First-principles data

OCl2 (I41/amd)
functional: rev-vdW-DF2
remark: doubtful
hole effective mass (harmonic mean over directions): 1.890 m0

Sn2HgNiU2 (P-6m2)
functional: PBEsol
magnetic moment: 0.82 μB per atom

Na4HF3 (Pm-3m)
functional: PET-MAD-S 1.6 (machine-learned potential)
E_form: -2.30 eV per atom

BaAl2ZrO6 (R32), at 3 GPa
functional: SevenNet-l3i5 (machine-learned potential)
volume: 10.9 Å³/atom

RhPbO3 (P6_3/mmc)
functional: r²SCAN
ρ: 8.885 g cm⁻³
mean distance to the closest neighbouring atom: 2.155 angstrom
length of lattice vector a: 5.558 angstrom
unit cell dimension c: 5.003 angstrom
average Pb-site bond length (12 nearest neighbors): 2.888 angstrom

Nb2W5 (R-3m), -2% biaxial strain in the (11-20) plane
functional: r²SCAN
unit cell dimension c: 19.08 angstrom
ρ: 16.28 g cm⁻³
mean distance to the closest neighbouring atom: 2.692 angstrom
minimum first-shell coordination distance d_min of Nb: 2.718 angstrom
maximum first-shell bond length around niobium: 2.800 angstrom
(11-20) out-of-plane strain: 1.929 %

GaSCl (P2_1/m)
functional: HSE06+BSE
Eb (lowest direct exciton): 0.993 eV
lowest dipole-allowed exciton energy: 3.592 eV
RI at 589 nm (incl. excitons): 2.097

Ru4CuAl5 (P4/mmm), -3% uniaxial strain along [100]
functional: PET-OMAD-S (machine-learned potential)
elastic strain energy: 7.256 meV/atom
uniaxial stress σ (positive in tension): -6.112 GPa

RuCo2IrSi4 (Pmmm), under 10 GPa pressure
functional: r²SCAN
maximum first-shell bond length around silicon: 2.675 angstrom
change in cell volume: -3.551 %

Pb3CdSe4 (I4/mmm), at 8 GPa
functional: LDA
volume: 23.7 Å³/atom

Bi2PrZn3 (P-3m1)
functional: PBEsol
ρ: 9.324 g cm⁻³
mean distance to the closest neighbouring atom: 2.963 angstrom
length of lattice vector a: 4.921 angstrom
unit cell dimension c: 6.412 angstrom
mean distance between the Zn site and its first-shell neighbors: 3.111 angstrom

ordered ZrS1.25Se0.5Te0.25 (P3m1), under 6 GPa pressure
functional: GFN1-xTB (tight binding)
remark: doubtful: it relaxed to a cell whose proportions differ from the given one's by over 8%
computed electronic band gap: 0.00 eV

C16H6Cl2N4 (P2_1/c), under 6 GPa pressure
functional: rVV10
hole effective mass (harmonic mean over directions): 1.648 m0

MnSrCl4 (P2/m), constrained to the CaMnCl4 lattice
functional: HSE06+BSE
Eb (lowest direct exciton): 0.948 eV
RI at 589 nm (incl. excitons): 1.804

FeGd2MgO6 (C2/m), under 6 GPa pressure
functional: HSE06
largest single-site spin moment (m_max): 6.854 μ_B

Cu3BrI2 (Imm2)
functional: MS-PBEl
computed electronic band gap: 1.18 eV

Zn4Co5Ta (P4/mmm), constrained to the TaPd5Zn4 lattice
functional: PBEsol
bulk modulus: 53 GPa

Pt4Fe2MoCu (P4/mmm)
functional: PBEsol+SOC
magnetic moment: 0.83 μB per atom

Cu5PtCo (Cm), under biaxial strain of +1% in the (001) plane
functional: vdW-DF-cx
D(E) averaged from about 0.2 eV below to about 0.2 eV above EF: 0.720 states/eV per atom
spin polarization near EF: -54.52 %
largest single-site spin moment (m_max): 1.541 μ_B

Ru2MnMg (R-3m)
functional: PET-OMat-S (machine-learned potential)
volume: 13.8 Å³/atom

Hf2Zr3N4 (P-3m1), at 3 GPa
functional: rSCAN
D(E) averaged from about 0.2 eV below to about 0.2 eV above EF: 0.383 states/eV per atom

ordered Ga0.2In0.8As0.2Sb0.8 (Cm)
functional: r²SCAN
volume: 32.5 Å³/atom

MoZr2Mg (P4/mmm), under uniaxial strain of +2.25% in the [001] direction
functional: PBEsol
computed electronic band gap: 0.00 eV

Nb4O5 (P42/nmc), -1.2% biaxial strain in the (100) plane
functional: MGGAC
D(E) averaged from about 0.4 eV below to about 0.4 eV above EF: 0.254 states/eV per atom